{"formula": "cubic NbMnRuIr", "sg": "No. 216", "case": "+0.5% biaxial strain in the (111) plane", "xc": "DFT-LDA", "magnetic moment [μB per atom]": 1.2}
{"formula": "GdIr2Ga2", "sg": "I4/mmm", "case": "-1% uniaxial strain along [001]", "xc": "PBEsol+SOC", "magnetic moment [μB per atom]": 1.4}
{"formula": "CrAu5", "sg": "Cmmm", "xc": "HSE06 hybrid DFT", "magnetic moment [μB per atom]": 0.0}
{"formula": "RhCo2Al3", "sg": "P4/mmm", "xc": "r2SCAN+rVV10", "magnetic moment [μB per atom]": 0.1}
{"formula": "orthorhombic Zr₂Hf₂CoIrSi₄", "sg": "No. 21", "xc": "BLYP", "magnetic moment [μB per atom]": 0.1}
{"formula": "orthorhombic LaMn₂Ge₂N", "sg": "No. 65", "case": "+2% biaxial strain in the (001) plane", "xc": "r2SCAN meta-GGA", "magnetic moment [μB per atom]": 0.0}
{"formula": "monoclinic Fe₂RuCo₃Ga₆", "sg": "No. 12", "xc": "SOGGA11", "magnetic moment [μB per atom]": 0.0}
{"formula": "rhombohedral RuNi₄", "sg": "No. 166", "xc": "HSE06 hybrid DFT", "remark": "doubtful: the cell isn't fully relaxed", "magnetic moment [μB per atom]": 1.0}
{"formula": "orthorhombic iron tetrafluoride (FeF₄)", "sg": "No. 65", "case": "-0.75% uniaxial strain along [100]", "xc": "r2SCAN+rVV10", "remark": "not the ground state", "magnetic moment [μB per atom]": 0.0}
{"formula": "rhombohedral NiSnF₆", "sg": "No. 148", "case": "at 2.5 GPa", "xc": "DFT (PBEsol)", "magnetic moment [μB per atom]": 0.2}
{"formula": "orthorhombic YCo", "sg": "No. 63", "case": "on the lattice of YGe", "xc": "HSE06 hybrid DFT", "magnetic moment [μB per atom]": 0.6, "lab value": "YCo (amorphous): saturation moment per atom 0.3 μB (film, 4.2 K)"}
{"formula": "tetragonal MnCd₃Se₄", "sg": "No. 111", "xc": "r2SCAN meta-GGA", "magnetic moment [μB per atom]": 0.0}
{"formula": "cubic CoIr₇", "sg": "No. 225", "xc": "r2SCAN+SOC", "magnetic moment [μB per atom]": 0.4}
{"formula": "Ni5Pd", "sg": "R32", "xc": "r2SCAN meta-GGA", "magnetic moment [μB per atom]": 0.7}
{"formula": "W2CrSi2C5", "sg": "P3m1", "xc": "DFT-LDA", "magnetic moment [μB per atom]": 0.1}
{"formula": "trigonal VPtS₃Se", "sg": "No. 156", "xc": "r2SCAN+D3(BJ)", "magnetic moment [μB per atom]": 0.2}